Crystal; Symmetry; measured; Theory; Remark; Formation energy [eV atom⁻¹]
Ca3NiAl3Si2; P-62m; -; r2SCAN; -; -0.48
Cu₂CdIn₂Se₅; Cm; -; optB86b-vdW; doubtful: it includes the strain energy of another functional's geometry; -0.42
ReRh₂; Immm; -; RPA@r2SCAN; -; -0.11
Ni₃Si; I4/mmm; Ni3Si (Pm-3m): formation enthalpy -149.1 kJ/mol (298 K); MACE-MPA-0 (machine-learned potential); -; -0.42
BaMgLi₂V₂O₈; P3̄; -; LDA; -; -2.95
MgVRh₂; P4/mmm; -; optB86b-vdW; doubtful: it includes the strain energy of another functional's geometry; -0.44
Sb2Se; P4/nmm; -; HSE06+D3(BJ); -; 0.11
MgZnTh₂N₄; Pmm2; -; r2SCAN; -; -1.23
Li₂SrSiO₄; I4̄2m; -; SOGGA11; -; -2.35
Sr₂AuNi₂; Immm; -; PET-OMat-S (machine-learned potential); -; -0.26
RhSi2; Fm-3m; -; HSE06; -; -0.61
RbK2NaBr4; P2/m; -; r2SCAN; -; -2.00
VHfMoC₃; P3̄m1; -; PET-OMAD-S (machine-learned potential); -; -0.47
BaSr2Tl4O9; R32; -; vdW-DF-cx; doubtful: it includes the strain energy of another functional's geometry; -1.59
Tl2Ga2S3Se; Cm; -; rVV10; -; -0.63
K₂RuO₂F; P3̄m1; -; PBEsol; -; -1.57
In3AlAs2P2; P3m1; -; HSE06; -; -0.40
AgC₂Se₂O₆F₆; P1̄; -; r2SCAN+D3(BJ); -; -0.99
Zr₂ZnGa; P4/mmm; -; optPBE-vdW; -; -0.39
BaSr₅O₆; P6̄2m; -; r2SCAN; -; -2.85
LiRuBi₂O₆; R3; -; LDA; "not the ground state; doubtful"; -1.59
Ru₅RhAl₆; P4/mmm; -; PET-OMat-S (machine-learned potential); -; -0.71
Li₄PbSb₂; R3̄m; -; PET-MAD-S 1.6 (machine-learned potential); -; -0.55
Ta₂Nb₃W; Cmmm; -; r2SCAN; -; -0.02
TaNbW₂BC; P1; -; r2SCAN; -; -0.36
Rb2GeSeTe; P21/m; -; r2SCAN; -; -0.87
Ni₄InSn₇; Amm2; -; PBEsol; -; -0.20
chalcopyrite CuBSe₂; -; -; LAK; doubtful: it includes the strain energy of another functional's geometry; -0.17
IrB; P6₃/mmc; -; PET-OMat-S (machine-learned potential); -; -0.16
In2BiSbO8; Immm; -; r2SCAN; -; -1.50
Al₄C₂SSe; I4̄; -; revTPSS; doubtful: it includes the strain energy of another functional's geometry; -0.56
HfMoPtS₆; P3m1; -; LDA; -; -0.96